{"compound": "the aqueous cleavage of the Ge-Ge bond of GeH3-GeH3 (a cluster model of germanium) by OH⁻ with N(CH3)4⁺", "system": "3 further explicit waters, etchant at 1 mol/L, its parts already together, direct path with no adduct", "method": "PBE0-D3(BJ)/SMD//B3LYP-D4", "remark": "this method missed its lab check; a structure keeps a stray imaginary mode", "Gibbs energy of the second transition state relative to the separated reactants (H transfer, 25 °C) [kJ/mol]": 96.1}
{"compound": "MgZnO₂ (Pmc21) with 12.5% of the Mg sites occupied by Hf (2.6×10²¹ cm⁻³)", "system": "ordered alloy, neutral dopants (periodic supercell), pristine r2SCAN lattice, site symmetry Cs, spin-orbit coupling excluded", "method": "DFT-r2SCAN", "remark": "not checked against measurements; the host is distorted throughout the cell", "theoretical mean energy of the impurity band in the gap (above the valence band edge) [eV]": 2.96, "theoretical bottom of the impurity band in the gap (above the valence band edge) [eV]": 2.20, "theoretical top of the impurity band in the gap (above the valence band edge) [eV]": 3.22, "filling of the impurity band in the gap [%]": 100, "share on Hf of the impurity band in the gap [%]": 14, "share on Hf's neighbors of the impurity band in the gap [%]": 18}
{"compound": "a-InGaZnO (In:Ga:Zn = 2:1:3)", "system": "In atom (bonded to 5 O; 2.72 Å from the defect) at an O vacancy holding two H (charge +2; as one H on metal and a hydroxyl; the missing O was bonded to 1 Ga and 3 Zn; nearest metals Zn at 1.9 Å, Zn at 2.0 Å, Zn at 2.3 Å, Ga at 3.1 Å and Zn at 3.4 Å)", "method": "DFT-r2SCAN", "remark": "such values missed their lab check, which had only other elements; a learned potential made the glass", "quadrupole coupling C_Q of ¹¹⁵In [MHz]": 236, "field-gradient asymmetry η": 0.67}
{"compound": "amorphous In-Zn oxide (In:Zn = 2:1)", "system": "O atom (bonded to 3 In and 1 Zn at 1.93 to 2.39 Å), defect-free, quenched sample 5", "method": "LAK on r²SCAN geometries", "remark": "such values missed their lab check; a learned potential made the glass", "quadrupole coupling C_Q of ¹⁷O [MHz]": 2.42}
{"compound": "zinc-blende aluminium arsenide", "space_group": "F4̄3m", "system": "germanium substituting for arsenic, charge state +1, 2 unpaired electrons", "method": "DFT-PBEsol", "remark": "rough, as its electronic state depends on the k-points; sensitive to a small gap between the defect's levels", "on-site force constant of Ge (softest direction) [eV/Å²]": 6.8, "on-site force constant of Ge (intermediate direction) [eV/Å²]": 6.8, "on-site force constant of Ge (stiffest direction) [eV/Å²]": 10.1}
{"compound": "4H-SiC(0001̄):H (1 ML H on the top C layer) after substitution of 9.2 H nm⁻² by Br", "system": "0.98 nm² surface cell", "method": "HSE06//r²SCAN+rVV10", "remark": "a rebuilt layer, which a real surface needn't reach; on the hexagonally stacked one of this polytype's two terraces; r2SCAN+rVV10 missed its lab check on level shifts", "highest occupied level of the slab's upper half (relative to vacuum) [eV]": -5.57, "lowest unoccupied level of the slab's upper half (relative to vacuum) [eV]": -3.41}
{"compound": "Si₀.₅Ge₀.₅(100) with OH bonded to each dimer's Si and H bonded to its Ge, alternating from side to side along the dimer row", "system": "band of the antisymmetric C-H stretch of CH3 bonded to N (the higher in wavenumber of 2 such; 3 modes per cell) at the reacting site after the step O-H* + Hf(NMe2)4 → O-Hf(NMe2)3* + HNMe2, cell area 1.2 nm²", "method": "DFT-PBEsol", "remark": "one random arrangement of the alloy; the product may have lower forms", "mean length of the stretching bonds [Å]": 1.104}
{"compound": "amorphous In-Zn oxide (In:Zn = 1:2)", "system": "O atom (bonded to 2 In and 2 Zn at 1.98 to 2.23 Å), defect-free, quenched sample 6", "method": "LAK on r²SCAN geometries", "remark": "such values missed their lab check; a learned potential made the glass", "quadrupole coupling C_Q of ¹⁷O [MHz]": 4.17}
{"compound": "a-InGaZnO (In:Ga:Zn = 1:3:2)", "system": "O atom (bonded to 1 In, 1 Ga and 1 Zn; to 1 In, 2 Ga and 1 Zn without the defect; 1.39 Å from the defect) at an O vacancy (charge +2; the missing O was bonded to 1 In, 2 Ga and 1 Zn; nearest metals In at 2.0 Å, Ga at 2.3 Å, Zn at 2.4 Å, Ga at 2.4 Å and In at 2.7 Å)", "method": "HSE06 on r²SCAN geometries", "remark": "such values missed their lab check; a learned potential made the glass; includes a lasting rearrangement of the glass", "quadrupole coupling C_Q of ¹⁷O [MHz]": 4.85}
{"compound": "a-InGaZnO (In:Ga:Zn = 1:1:2)", "system": "O atom (bonded to 1 Ga and 2 Zn; 3.35 Å from the defect) at interstitial H (charge -1; as a hydroxyl; nearest metals Ga at 2.3 Å, Ga at 2.4 Å, In at 2.8 Å, In at 2.8 Å and Zn at 2.9 Å)", "method": "DFT-r2SCAN", "remark": "not checked against measurements; a learned potential made the glass; it may ionize in a larger cell; metals trap two of the electrons, and in HSE06 such forms are almost never as stable as charge +1; includes a lasting rearrangement of the glass; without the cell's charged background, about 0.2 eV higher per unit of positive charge; with the core hole its sign may differ", "initial-state O 1s binding-energy shift (relative to its element's mean in the defect-free film) [eV]": -0.37, "initial-state O 1s binding-energy shift (relative to the same atom without the defect) [eV]": -0.07}
{"compound": "Nb/Mo(110), single adatom at a close-packed step", "method": "transition-state theory on PBEsol with r²SCAN+rVV10's prefactor", "remark": "the same calculation in r2SCAN+rVV10 missed its lab check on barriers; the prefactor is assumed, and may be tenfold off", "rate per path of descending the step by exchange (25 °C) [s⁻¹]": 22, "rate per path of descending the step by exchange (100 °C) [s⁻¹]": 3400, "rate per path of descending the step by exchange (250 °C) [s⁻¹]": 1.1e+06, "rate per path of descending the step by exchange (400 °C) [s⁻¹]": 2.6e+07}
{"compound": "Zn at the coincidence interface of Rh(111) with TiN(001)", "system": "one solute atom per 1.00 nm², matched at 16:11 surface cells, rotated by 4.3°, TiN strained by 2.4% and -0.8%", "method": "DFT-PBEsol", "remark": "the same calculation in r2SCAN missed its lab check; an idealized interface, with no sites tried inside the TiN", "Rice-Wang change in the work of separation per solute atom (negative if embrittling) (solute on the Rh fracture surface) [eV]": -0.41}
{"compound": "the gas-phase abstraction WOCl4 + GeH3 → WOCl3 + GeH3Cl", "method": "CCSD(T)//ωB97X-D3(BJ)", "remark": "the same calculation in ωB97M-V missed its lab check on transition metals' reaction enthalpies; strong spin-orbit coupling is left out", "reaction enthalpy at 298 K [kJ/mol]": -123.0}
{"compound": "unpassivated clean GaAs(110) surface", "system": "reaction Te (adatom) + As (top layer) → Te (top layer) + As (adatom) (incorporation of an adatom), 1.35 nm² surface cell", "method": "r²SCAN+rVV10", "Bader charge of the Te atom (as an adatom) [e]": -0.27, "Bader charge of the Te atom (in the top layer) [e]": -0.52}
{"compound": "CH₃CHOH on F/Rh(111) at an F precoverage of 9.9 atoms/nm²", "system": "surface cell area 1.01 nm²", "method": "rev-vdW-DF2", "remark": "includes a transfer of charge that depends on the cell, and is probably overstated", "longest C-H bond length within the adsorbate [Å]": 1.10, "C-C bond length within the adsorbate [Å]": 1.46, "C-O bond length within the adsorbate [Å]": 1.26, "O-H bond length within the adsorbate [Å]": 1.07}
{"compound": "V(N(CH₃)₂)4 + Si₂H₆ → VH(N(CH₃)₂)3 + CH₃N(CH₃)SiH₂SiH₃ (gas phase)", "method": "PBE0-D3(BJ)//ωB97X-D3(BJ)", "remark": "not checked against measurements; the saddle lies below the separated products", "activation enthalpy at 298 K (from separated reactants, doublet path) [kJ/mol]": 38.3}
{"compound": "the gas-phase protolysis SiCl(CH3)(NH2)2 + NH3 → SiCl(NH2)3 + CH4", "method": "transition-state theory with Eckart tunneling on ωB97M-V//ωB97X-D3(BJ)", "remark": "this method missed its lab check on rates", "log10 of the reaction probability per collision (100 °C, high-pressure limit)": -27.2, "log10 of the reaction probability per collision (200 °C, high-pressure limit)": -22.8, "log10 of the reaction probability per collision (300 °C, high-pressure limit)": -19.9, "log10 of the reaction probability per collision (400 °C, high-pressure limit)": -17.7}
{"compound": "clean (101̄0)-oriented GaN surface", "system": "C atom (in C2H5; bonded to 3 H and C; 2.7 Å above the adsorbate-free surface's top heavy atom) of reacted AlEt3 (split into C2H5Al (on Ga and N) and 2 × C2H5 (on Ga)), surface concentration Γ = 1.01 nm⁻²", "method": "HSE06 ΔSCF on r²SCAN+rVV10 geometries", "remark": "its lab check passed, but had no case like this; other products may be lower", "core-level C 1s binding energy (from the vacuum level of the adsorbate-free surface, calibrated to one measured line) [eV]": 289.20}
{"compound": "rutile germanium oxide", "system": "migration of the palladium interstitial, path: the lowest for long-range travel along one line, charge 0", "method": "DFT-r2SCAN", "remark": "a rival form or path lies close; not checked against measurements", "migration barrier at a hydrostatic volume change of -1.5% [eV]": 0.221, "migration barrier at a hydrostatic volume change of +1.5% [eV]": 0.164, "migration barrier at -2% biaxial strain in the (001) plane [eV]": 0.442, "migration barrier at +2% biaxial strain in the (001) plane [eV]": 0.029, "migration barrier at -1% strain under uniaxial stress along [100] in the most favourable orientation [eV]": 0.235, "migration barrier at +1% strain under uniaxial stress along [100] in the most favourable orientation [eV]": 0.187}
{"compound": "the reaction Si(CH3)3* → Si(CH3)2* + CH3* on Al/Cu-terminated η2-CuAl(001) (axes b < c < a)", "method": "harmonic transition-state theory on optB88-vdW//rev-vdW-DF2", "remark": "the same calculation in rev-vdW-DF2 missed its lab check on barriers", "log10 of the forward rate constant in s⁻¹ (200 °C)": 3.0, "log10 of the forward rate constant in s⁻¹ (300 °C)": 4.7, "log10 of the forward rate constant in s⁻¹ (400 °C)": 5.9, "log10 of the backward rate constant in s⁻¹ (300 °C, per site at unit coverages)": 3.2}
{"compound": "interstitial O near the interface of amorphous ZrO2 on amorphous Al2O3", "system": "2.6 Å into the amorphous Al2O3 from interface 2, bonded to 2 Al + 1 O at charge +2, bonded to 3 Al at charge -2", "method": "HISS", "remark": "one site in one model; the same calculation in HSE06 missed its lab check", "transition level above valence band of amorphous ZrO2 (+2/0) [eV]": 1.58}
{"compound": "MgZnSe2", "space_group": "P-4m2", "system": "Nb on Zn's site, an ordered alloy", "method": "DFT-HSE06", "remark": "less sure for a partly filled d or f shell; a charge may not be stable; the host's gap may be too narrow", "transition level above valence band (+3/+2) [eV]": 0.12, "transition level below conduction band (+3/+2) [eV]": 2.82}
{"compound": "ordered Hf₀.₅Zr₀.₅O₂", "space_group": "Pc", "system": "lanthanum substituting for zirconium neighboring an oxygen vacancy, O site, 1 Hf + 2 Zr neighbours at a mean 2.11 Å, net moment 0 μB at charge +1 and 1 μB at charge 0", "method": "DD-r²SCAN", "remark": "such barriers missed their lab check, and real ones can be far lower", "classical capture barrier from the configuration-coordinate curves (electron capture at charge +1) [eV]": 0.19, "Marcus capture barrier (electron capture at charge +1) [eV]": 0.18}
{"compound": "monoclinic hafnium dioxide", "system": "aluminum substituting for hafnium neighboring scandium substituting for hafnium, charge -1, spin 1/2, about C1 symmetry, nucleus: O with 3 Hf at 2.10 to 2.14 Å and 1 O at 2.16 Å, 2.16 Å from the atom with the most spin", "method": "DFT-HSE06", "remark": "this charge is never the stable one", "principal ¹⁷O hyperfine value (smallest in size) [MHz]": -12.6, "principal ¹⁷O hyperfine value (middle in size) [MHz]": -13.0, "principal ¹⁷O hyperfine value (largest in size) [MHz]": -190, "core-polarization part of the isotropic ¹⁷O hyperfine coupling [MHz]": 50.4}
{"compound": "gas-phase Ir(C₂H₄)(acac) + CH₄ oxidative addition yielding IrH(C₂H₄)(acac)(CH₃)", "system": "acac: acetylacetonate", "method": "transition-state theory with Eckart tunneling on ωB97M-V//ωB97X-D3(BJ)", "remark": "this method missed its lab check on rates; in ωB97M-V at 300 °C it's limited by collisions, so only an upper bound; overstated, as the saddle lies below the reactants; may be far slower at low pressure", "log10 of the rate constant in cm³ molecule⁻¹ s⁻¹ (100 °C, high-pressure limit)": -9.2, "log10 of the rate constant in cm³ molecule⁻¹ s⁻¹ (200 °C, high-pressure limit)": -9.2, "log10 of the rate constant in cm³ molecule⁻¹ s⁻¹ (300 °C, high-pressure limit)": -9.2, "log10 of the rate constant in cm³ molecule⁻¹ s⁻¹ (400 °C, high-pressure limit)": -9.1}
{"compound": "beta-trisilicon tetranitride", "system": "germanium substituting for silicon neighboring phosphorus substituting for silicon, charge 0, spin 1/2, about C1 symmetry, nucleus: Si with 4 N at 1.74 Å, 4.52 Å from the atom with the most spin", "method": "PBEsol on HSE06 geometries", "remark": "this charge is never the stable one; the isotropic part lacks core polarization", "isotropic ²⁹Si hyperfine coupling a [MHz]": -19.1, "axial ²⁹Si hyperfine coupling b (A∥ = a + 2b) [MHz]": -0.86}
{"compound": "a-In-Ga-O (cation ratio In:Ga = 1:1)", "system": "defect-free, melt-quenched sample 7", "method": "HSE06 ΔSCF on r²SCAN geometries", "remark": "such values missed their lab check; a learned potential made the glass", "change in the mean binding-energy difference O 1s less In 3d (relative to crystalline In2O3) [eV]": 0.10, "change in the mean binding-energy difference O 1s less Ga 2p (relative to crystalline β-Ga2O3) [eV]": -0.33}
{"compound": "trimolybdenum silicide", "space_group": "Pm3̄n", "system": "lanthanum diffusion via vacancies, Mo-site substitutional–vacancy pair, vacancy also on the Mo site", "method": "PBEsol on r²SCAN geometries", "remark": "not checked against measurements", "solute-vacancy binding energy (positive if they attract) [eV]": 2.95}
{"compound": "GaSe-type Ga₂SeTe homobilayer with Te-terminated inner faces and Se-terminated outer faces in AbbA BccB stacking, Ga pairs in the middle of each layer", "system": "site letters run upward through the stack, cations lowercase and anions uppercase", "method": "optB86b-vdW", "remark": "not checked against measurements", "valence band maximum relative to the vacuum above [eV]": -5.561, "conduction band minimum relative to the vacuum above [eV]": -4.541}
{"compound": "cubic Sc2O3", "space_group": "Ia-3", "system": "Pt on Sc's site, on the 24d site with 6 O neighbours at a mean 2.12 Å", "method": "DFT-HSE06", "remark": "a charge may not be stable", "emission width at 300 K (hole capture at charge -1) [eV]": 0.65}
{"compound": "amorphous InGaZnO₄ surface with OH at an areal density of 6.9 nm⁻²", "system": "C atom (in C4H11O3Si; bonded to 2 H, O and C; one of 2 alike) of the adsorbed product of the step O-Si(OEt)3* + H2O → O-Si(OH)(OEt)2* + EtOH (earlier: Si(OEt)4 binds at O-H and loses OEt as EtOH), surface concentration Γ = 0.86 nm⁻²", "method": "r²SCAN on r²SCAN+rVV10 geometries", "remark": "one small patch, and a learned potential made the glass; the surface is metastable, as it has a lower form; the product may have lower forms", "Bader charge of C (ground state) [e]": 0.49, "Bader charge of C (with the core hole, counting its charge) [e]": -0.55, "adsorbate's gain of Bader electrons with the core hole (which overstates the charge transfer)": 0.09, "range of the initial-state C 1s shifts over the like atoms (highest less lowest) [eV]": 0.20}
{"compound": "an extra Ir atom in amorphous GeO2", "system": "charge +2, Fermi level at mid-gap, mean over cells' lowest sites", "method": "DD-PBE0 on r²SCAN geometries", "remark": "not checked against measurements; a learned potential made the glass", "solution energy (against a free Ir atom) [eV]": -3.39}